Simulation summary

Task: estimate the r²SCAN result for Mn2Ir (space group Cmcm).
Answer: Δa/a (%) per 1% ΔV/V 0.33, percentage b-axis strain at 1% volumetric strain 0.31 and percent change in lattice parameter c per 1% change in volume 0.36

Q: What does r²SCAN give for monoclinic SrB2S4 (space group P21/c, No. 14)?
A: The Δa/a (%) per 1% ΔV/V is 0.35, the percentage b-axis strain at 1% volumetric strain is 0.22 and the percent change in lattice parameter c per 1% change in volume is 0.29.

Q: What does r²SCAN give for rhombohedral Ni12SrB6 (space group R-3m, No. 166)?
A: The Δa/a (%) per 1% ΔV/V is 0.34 and the percent change in lattice parameter c per 1% change in volume is 0.32.

Q: What does r²SCAN+rVV10 give for orthorhombic SnMgAsP (space group I212121, No. 24)?
A: The Δa/a (%) per 1% ΔV/V is 0.36, the percentage b-axis strain at 1% volumetric strain is 0.31 and the percent change in lattice parameter c per 1% change in volume is 0.34.

Q: What does r²SCAN give for orthorhombic Sn2OCN2 (space group Pccn, No. 56)?
A: The Δa/a (%) per 1% ΔV/V is 0.74, the percentage b-axis strain at 1% volumetric strain is 0.07 and the percent change in lattice parameter c per 1% change in volume is 0.20.

Q: What does r²SCAN+rVV10 give for monoclinic In3SbS6 (space group P21/m, No. 11)?
A: The Δa/a (%) per 1% ΔV/V is 0.25, the percentage b-axis strain at 1% volumetric strain is 0.14 and the percent change in lattice parameter c per 1% change in volume is 0.31.

Task: estimate the r²SCAN+U result for monoclinic MnNiY2O6 (space group P21/c, No. 14).
Answer: Δa/a (%) per 1% ΔV/V 0.35, percentage b-axis strain at 1% volumetric strain 0.31 and percent change in lattice parameter c per 1% change in volume 0.35

Q: What does r²SCAN give for orthorhombic Nb2BaO6 (space group Pmma, No. 51)?
A: The Δa/a (%) per 1% ΔV/V is 0.48, the percentage b-axis strain at 1% volumetric strain is 0.22 and the percent change in lattice parameter c per 1% change in volume is 0.30.

Task: estimate the r²SCAN result for orthorhombic Ga2SrB2O7 (space group Cmcm, No. 63).
Answer: Δa/a (%) per 1% ΔV/V 0.28, percentage b-axis strain at 1% volumetric strain 0.21 and percent change in lattice parameter c per 1% change in volume 0.51

Q: What does r²SCAN+U give for Fe3Si2O8 (space group P21/c)?
A: The Δa/a (%) per 1% ΔV/V is 0.43, the percentage b-axis strain at 1% volumetric strain is 0.29 and the percent change in lattice parameter c per 1% change in volume is 0.27.

Q: What does r²SCAN+rVV10 give for tetradymite-type Bi2TeSe2?
A: The Δa/a (%) per 1% ΔV/V is 0.16 and the percent change in lattice parameter c per 1% change in volume is 0.69.

Task: estimate the r²SCAN result for C40 VSi2 (space group P6422).
Answer: Δa/a (%) per 1% ΔV/V 0.36 and percent change in lattice parameter c per 1% change in volume 0.28